Sn2GeSi3C2 [Pm, No. 6] | DFT-PBEsol | ΔEf: 0.56 eV atom⁻¹
Zr2Pd4ZnAl [P-3m1, No. 164] | DFT (LDA) (remark: doubtful: it includes the strain energy of another functional's geometry) | ΔEf: -0.75 eV atom⁻¹
UPtGa [P-62m, No. 189] | DFT-HSE06 (remark: doubtful: it includes the strain energy of another functional's geometry) | ΔEf: -1.09 eV atom⁻¹
Ag3AuHg2O8 [P-1, No. 2] | MACE-MPA-0 (machine-learned potential) | ΔEf: -0.22 eV atom⁻¹
Zr2Se3Te [Cm, No. 8] | rVV10 | ΔEf: -1.19 eV atom⁻¹
Cs2KCr3Te6 [C2/m, No. 12] | DFT-r2SCAN | ΔEf: -0.79 eV atom⁻¹
Sn3GeO4 [P1, No. 1] | SevenNet-0 (machine-learned potential) (remark: doubtful: it includes the strain energy of another functional's geometry) | ΔEf: -1.30 eV atom⁻¹
SrMg5SeS5 [P1] | DFT-r2SCAN | ΔEf: -1.71 eV atom⁻¹
In5N2PAs2 [R3m] | DFT-r2SCAN | ΔEf: -0.06 eV atom⁻¹
Bi3SbGa2Te9 [Cm], sheet, 1 layer | PET-MAD-S 1.6 (machine-learned potential) (remark: doubtful: it includes the strain energy of another functional's geometry) | ΔEf: -0.22 eV atom⁻¹
MgAl3Sc2Cd2 [Immm, No. 71] | PET-OMAD-S (machine-learned potential) | ΔEf: -0.26 eV atom⁻¹
Sb3AsSe6 [P21/m, No. 11], two-dimensional crystal, 1-layer | r2SCAN+D4 (remark: doubtful: it includes the strain energy of another functional's geometry) | ΔEf: -0.15 eV atom⁻¹
IrAsTe [Pmn21] | DFT-PBEsol | ΔEf: -0.41 eV atom⁻¹
Fe2Co3Ge [P-3m1, No. 164] | DFT-PBEsol | ΔEf: -0.13 eV atom⁻¹
W2ReMoS6Se2, two-dimensional crystal | DFT-HSE06 (remark: doubtful: it includes the strain energy of another functional's geometry) | ΔEf: -0.71 eV atom⁻¹
zinc-blende indium monophosphide | mBEEF (remark: doubtful: it includes the strain energy of another functional's geometry) | ΔEf: -0.31 eV atom⁻¹; vs expt.: formation enthalpy -88.7 kJ/mol (298 K)